Within r²SCAN, a Zn atom (neighbours O at 1.93, 1.94 and 2.02 Å; H at 1.71 Å; nearest metal Zn at 2.73 Å; 1.71 Å from the defect) at an O vacancy holding one H (charge +1; as H on metal; the missing O was bonded to 4 Zn; nearest metals Zn at 1.9 Å, Zn at 2.0 Å, Zn at 2.1 Å, Zn at 2.1 Å and Zn at 3.5 Å) in non-crystalline In-Zn oxide of metal composition In:Zn = 1:5 (remark: such values missed their lab check; a learned potential made the glass) is found to have a ⁶⁷Zn NQCC (C_Q) of -15.9 MHz and an electric field gradient asymmetry parameter of 0.20.

interstitial O in the subsurface of Sc-terminated ScSi(010) (axes c < a < b, 1.7 O atoms/nm², most stable site up to 2.15 Å deep) was studied in r2SCAN+rVV10 on rescaled rev-vdW-DF2 geometries (remark: the same calculation in rev-vdW-DF2 missed its lab check on pure metals; run without spin, though it may be magnetic), where its absorption energy (O referenced to gas-phase H2O − H2, negative = exothermic) equals -0.59 eV and its ΔE vs. O(ads) equals 0.88 eV.

Within r²SCAN, a Ga atom (bonded to 5 O and 1 H; to 5 O without the defect; 2.10 Å from the defect) at an O vacancy with one H 3.9 Å away (charge -1; as H on metal; the missing O was bonded to 1 In, 2 Ga and 1 Zn; the metals nearest to the vacant site are Zn at 1.5 Å, Ga at 1.8 Å, Ga at 2.1 Å, Zn at 2.6 Å and In at 3.6 Å) in amorphous In-Ga-Zn oxide (In:Ga:Zn = 2:3:1) (remark: such values missed their lab check; a learned potential made the glass; metals trap two of the electrons, and in HSE06 such forms are almost never as stable as charge +1) is found to have a ⁷¹Ga quadrupole coupling C_Q (eQV_zz/h) of 21.0 MHz and an electric field gradient asymmetry parameter of 0.39.

the transfer of one hydrogen atom from AlH(CH3)2* to the surface, leaving Al(CH3)2*, on Al/Sc-terminated Al3Sc(111) with Sc preadsorbed at an areal density of 10.3 nm⁻² (1.16 nm² cell) was studied in rev-vdW-DF2 (remark: this method missed its lab check on clean surfaces' barriers; the clean surface was searched harder than the layer; the clean surface's value is doubtful), where its ΔΔE_TS (covered − clean, each vs. gas phase) equals -0.91 eV.

Within HSE06, a nearest-neighbor V_O–Si_Hf pair in HfZrO4 (Pc) (polar orthorhombic phase, Hf and Zr in alternate (001) planes, charge -1, spin 1/2, on the O site with 2 Hf and 1 Zr at a mean 2.11 Å, about C1 symmetry, nucleus: Zr with 7 O at 2.09 to 2.29 Å, 3.12 Å from the atom with the most spin) (remark: the isotropic part lacks core polarization) is found to have a Zr-91 spin-dipolar hyperfine constant A_dip (A∥ = A_iso + 2A_dip) of -3.93 MHz.

Within LDA on r2SCAN+rVV10 geometries, a ferroelectric Pca2_1 Hf0.5Zr0.5O2(001) film sandwiched between Au(111) electrodes under short-circuit conditions (8 cation planes thick, ordered alloy, fcc Au strained to fit the film, abrupt single-domain model, polarization counted from cubic fluorite) (remark: not checked against measurements; an electrode reconstructed) is found to have a through-thickness electric field in the film (positive along P, negative against it) of 0.5 MV/cm.

An O atom (bonded to 1 In and 2 Ga at 1.85 to 2.17 Å) in non-crystalline In-Ga oxide of metal composition In:Ga = 1:1 (defect-free, quenched sample 6) was studied in r2SCAN with semicore states (remark: such values missed their lab check; a learned potential made the glass), where its C_Q(¹⁷O) equals 3.86 MHz.

The band of the bend of OH bonded to two Al (the 2nd highest in wavenumber of 3 such; one mode per cell) at the reacting site after the step O-H* + SiPh(OMe)3 → O-SiPh(OMe)2* + MeOH on hydroxylated α-Al2O3(0001) surface with 15.3 bridging OH groups per nm² (1.4 nm² cell) was studied in PBEsol (remark: not checked against measurements; the product may have lower forms), where its infrared intensity I⊥ (per cell, field perpendicular to the surface plane) equals 36 km/mol.

A nearest-neighbor Ta_Zr–Ca_Zr pair in monoclinic ZrO2 (P2_1/c) (charge 0, spin 1/2, about C1 symmetry, nucleus: O with 3 Zr at 2.04 to 2.18 Å, 2.8 Å from the atom with the most spin) was studied in HSE06 (remark: this charge is never the stable one), where its smallest-magnitude principal value of the ¹⁷O hyperfine tensor equals 0.05 MHz, its oxygen-17 hyperfine interaction tensor eigenvalue with the middle absolute value equals 0.47 MHz, its largest-magnitude principal value of the ¹⁷O hyperfine tensor equals -21.5 MHz and its core correction A1c to the ¹⁷O Fermi-contact hyperfine coupling equals 6.07 MHz.

A surface O atom (bonded to 2 Ta; 2.0 Å below the adsorbate-free surface's top heavy atom) beside the adsorbed product of the step O-H* + O-AlEt2* → (O)2AlEt* + C2H6 (earlier: AlEt3 monomer binds at O-H and loses Et as C2H6) on amorphous Ta2O5 with 4.7 OH groups/nm² (coverage 0.79 per nm²) was studied in PBEsol ΔSCF on r2SCAN+rVV10 geometries (remark: its lab check passed, but had no case like this; one small patch, and a learned potential made the glass; the surface is metastable, as it has a lower form; the product may have lower forms), where its O 1s binding energy (referenced to the vacuum level of the adsorbate-free surface, calibrated to one measured line) equals 535.02 eV and its oxygen 1s core-electron binding energy shift (ΔCEBE) from the same level in the substrate equals -0.32 eV.

Within HSE06 on r2SCAN geometries, an H on metal at an O vacancy holding two H (charge +2) in a-InGaZnO (In:Ga:Zn = 1:3:6) (remark: such values missed their lab check, which had only other elements; a learned potential made the glass; some sites aren't minima in HSE06; some sites include a lasting rearrangement of the glass) is found to have an average absolute value of C_Q(²H) across 8 sites of 0.064 MHz, a lowest absolute value of C_Q(²H) across 8 sites of 0.034 MHz, an upper end of the range of ²H C_Q magnitudes at 8 sites of 0.080 MHz and a 1σ variation over 8 sites in the unsigned ²H NMR quadrupolar coupling C_Q of 0.017 MHz.

A nearest-neighbor Si_In–P_In pair in zinc-blende InP (in its lowest form at each charge) was studied in r²SCAN, where its minimum principal component of the elastic dipole tensor, charge state +2, Fermi level at the valence band maximum (positive for expansion) equals -13.6 eV, its median eigenvalue of Pij for q = +2 and EF = Ev (positive = lattice expansion) equals -13.1 eV and its P_max(q = +2, EF = E_VBM), largest eigenvalue of the elastic dipole tensor (positive = expansion) equals -3.4 eV.

The adsorbed product of the step O-H* + AlMe3 → O-AlMe2* + CH4 on surface of dried amorphous SiO2, with exposed Si atoms under strain and 1.4 free OH per square nanometre (coverage 0.69 per nm²) was studied in r2SCAN on r2SCAN+rVV10 geometries (remark: one small patch, and a learned potential made the glass; the surface is metastable, as it has a lower form; the product may have lower forms), where its ΔE_vac (adsorbate-covered minus adsorbate-free surface) equals 0.16 eV.

Within rev-vdW-DF2, the reaction Cu(cod)* → Cu(cyclo[CH2CH2CHCHCH2CHCHCH])* + H* on Al/Cu-terminated η2-CuAl(001) (axes b < c < a) (cod: 1,5-cyclooctadiene) (remark: this method puts whole depositions too far uphill) is found to have a reaction energy relative to isolated adsorbed species, without coadsorbate interactions of 0.46 eV.

HfS2 (P-3m1) with P on 1.04% of the S sites (3.1×10²⁰ cm⁻³) (bulk layered crystal, periodic array of neutral dopants, at the undoped r2SCAN+rVV10 lattice, no spin-orbit coupling) was studied in LAK on r2SCAN+rVV10 geometries (remark: not checked against measurements; other states lie between the host-like edges), where its calculated doping-induced band gap change between the host-like band edges equals 0.001 eV.

free-standing monolayer 1H-MoS2 with one Re_Mo substitutional defect and one adsorbed Bi atom was studied in RPBE on r2SCAN+rVV10 geometries (remark: not checked against measurements; assumes that the spin changes freely), where its permeation barrier across the sheet, referenced to the lowest-energy site equals 7.13 eV.

A C atom (in CH3; bonded to 3 H, and to Si of the surface) of reacted ZnMe2 (split into CH3ClZn (with Cl from the slab, with no bond to the surface) and CH3 (on Si)) on Cl-terminated Si(100)-(2×1) (one Cl per dimer atom) (coverage 0.85 per nm²) was studied in r2SCAN ΔSCF on r2SCAN+rVV10 geometries (remark: its lab check passed, but had no case like this; other products may be lower), where its C 1s binding energy (referenced to the vacuum level of the adsorbate-free surface, calibrated to one measured line) equals 289.24 eV.

Within harmonic transition-state theory on RPBE//rev-vdW-DF2, the reaction Mo(CH3NCH2)(N(CH3)2)3* → Mo(N(CH3)2)3* + CH3NCH2* on Mo/Si-terminated tetragonal MoSi2(110) is found to have a decadic logarithm of the forward rate coefficient in s⁻¹ at 200 °C of 6.1, a decadic logarithm of the forward rate coefficient in s⁻¹ at 300 °C of 7.4, a decadic logarithm of the forward rate coefficient in s⁻¹ at 400 °C of 8.4 and a common logarithm of the rate constant of the back reaction in s⁻¹ per site, at 300 °C and unit coverages of -5.2.

Bi-substituted Si3Ge (P-4m2, 1.04% of Si atoms replaced, dopant density 3.8×10²⁰ cm⁻³) (ordered alloy, periodic array of neutral dopants, site beside 2 Si and 2 Ge, at the undoped r2SCAN lattice, site symmetry mm2) was studied in r²SCAN (remark: not checked against measurements; another form is close in energy, and other methods may prefer it; rough, as the carriers share unlike valleys), where its mean linear eigenstrain of the cell equals 0.179 %, its (c − c₀)/c₀ expected on cell optimisation equals 0.251 %, its lattice strain ε⊥c for an unconstrained cell equals 0.144 %, its lattice strain Δa/a0 normalised by the number of dopant atoms per unit volume equals 4.76 Å^3 and its calculated band gap change due to dopant-induced lattice strain alone equals 0.007 eV.

B on Si's site next to Mg on Si's site in 4H-SiC (P63mc) (in its lowest form at each charge) was studied in HSE06 (remark: not checked against measurements), where its minimum principal component of the elastic dipole tensor, charge state -2, Fermi level at the valence band maximum (positive for expansion) equals -2.2 eV, its median eigenvalue of Pij for q = -2 and EF = Ev (positive = lattice expansion) equals 0.2 eV and its P_max(q = -2, EF = E_VBM), largest eigenvalue of the elastic dipole tensor (positive = expansion) equals 8.1 eV.

Within CCSD(T)//ωB97X-D3(BJ), the gas-phase dissociative electron attachment e⁻ + SePhCl → SeCl + Ph⁻ (remark: not checked against measurements) is found to have a thermodynamic threshold energy at 0 K of 2.02 eV.

A C atom (bonded to 3 H and C; one of 8 alike) of intact adsorbed Ti(OiPr)4 on hydroxylated (-111) surface of monoclinic HfO2 with 2.3 terminal and 2.3 bridging OH groups per nm² (coverage 0.57 per nm²) was studied in HSE06 ΔSCF on r2SCAN+rVV10 geometries (remark: not checked against measurements), where its core-level C 1s binding-energy shift (relative to C bonded to 3 H and C in gaseous Ti(OiPr)4) equals -0.46 eV.

An O atom (bonded to 3 Zn; 3.32 Å from the defect) at interstitial H (charge +1; as a hydroxyl; nearest metals Zn at 2.3 Å, Ga at 2.6 Å, Ga at 2.7 Å, In at 2.9 Å and Zn at 2.9 Å) in amorphous In-Ga-Zn oxide (In:Ga:Zn = 1:1:4) was studied in LAK on r2SCAN geometries (remark: such values missed their lab check; a learned potential made the glass), where its C_Q(¹⁷O) equals 3.17 MHz.

one Pb atom on free-standing monolayer 1H-MoSe2 with one Mo vacancy (where it lands) was studied in r2SCAN+rVV10, where its QB(Pb) equals 0.83 e, its μ_Pb (Hirshfeld) equals 0.05 μB, its total magnetic moment equals 2 μB and its minimum Pb–Se distance equals 2.70 angstrom.

Within r²SCAN, an O atom (bonded to 3 In and 1 Zn; 2.75 Å from the defect) at interstitial H (charge -1; as a hydroxyl; nearest metals In at 2.4 Å, In at 2.7 Å, In at 2.7 Å, In at 2.8 Å and Zn at 2.8 Å) in non-crystalline In-Zn oxide of metal composition In:Zn = 2:1 (remark: such values missed their lab check; a learned potential made the glass; the structure isn't a minimum in HSE06; it may ionize in a larger cell; metals trap two of the electrons, and in HSE06 such forms are almost never as stable as charge +1) is found to have a C_Q(¹⁷O) of 1.85 MHz and an electric field gradient asymmetry parameter of 0.79.

Within r2SCAN+rVV10, monoclinic HfO2, space group P21/c, with Al on 9.38% and P on 9.38% of cation sites (stress-free, one quasi-random Hf26Al3P3O64 cell) (remark: not checked against measurements) is found to have a K_VRH of 188 GPa and a polycrystalline shear modulus in the Hill approximation of 83 GPa.

Within HSE06, a nearest-neighbor V_As–C_As pair in ZB GaAs (charge -1, spin 1/2, about C1 symmetry, nucleus: Ga with 4 As at 2.45 to 2.46 Å, 4.14 Å from the atom with the most spin) (remark: this charge is never the stable one; the isotropic part lacks core polarization) is found to have a ⁶⁹Ga A-tensor eigenvalue of least magnitude of 140 MHz, an intermediate-magnitude principal value of the ⁶⁹Ga hyperfine tensor of 143 MHz and a largest-magnitude principal value of the ⁶⁹Ga hyperfine tensor of 160 MHz.

A nearest-neighbor Mn_Ga–In_Ga pair in α-GaN (charge +2, spin 1, about C1 symmetry, nucleus: Ga with 4 N at 1.92 to 2.04 Å, 3.24 Å from the atom with the most spin, mean of 2 alike) was studied in r2SCAN on HSE06 geometries, where its nuclear quadrupole coupling constant (NQCC) of gallium-69 equals 31.8 MHz and its site spin magnetisation (Voronoi-cell integration) equals 0.009 electrons.

An O atom (bonded to 3 In and 1 Zn; 3.50 Å from the defect) at an O vacancy holding one H (charge +1; as H on metal; the missing O was bonded to 3 In and 1 Zn; nearest metals Zn at 1.8 Å, In at 2.2 Å, In at 2.3 Å, In at 2.8 Å and In at 2.9 Å) in non-crystalline In-Zn oxide of metal composition In:Zn = 1:1 was studied in LAK on r2SCAN geometries (remark: such values missed their lab check; a learned potential made the glass), where its C_Q(¹⁷O) equals 2.91 MHz.

Within r²SCAN, As on Ge's site next to C on Ge's site in diamond-cubic Ge (Fd-3m) (net spin 1 μB at charge 0 and 0 μB at charge -1) (remark: the pair isn't bound at some charges; such values missed their lab check) is found to have an emission FWHM at 0 K for hole capture in charge state -1 of 0.12 eV.

SiCl4 on CO-covered, Si-terminated CoSi2(111) (CO coverage 3.6 nm⁻²) (1.12 nm² cell) was studied in RPBE//rev-vdW-DF2 (remark: the same calculation in rev-vdW-DF2 missed its lab check on clean surfaces), where its chemisorption or physisorption energy (negative if bound) equals 0.35 eV and its shift in adsorption energy vs. the clean surface (positive if weaker) equals 0.13 eV.

the reaction AlCl3F* → AlCl3* + F* on Al-terminated Al3Ta(110) precovered with 8.6 F per nm² (1.4 nm² cell) was studied in optB88-vdW//rev-vdW-DF2 (remark: the same calculation in rev-vdW-DF2 missed its lab check on clean surfaces' barriers; the surface itself rearranges; an adsorbed state may be short-lived; only an estimate, as no saddle converged), where its activation barrier relative to the adsorbed reactant equals 1.85 eV.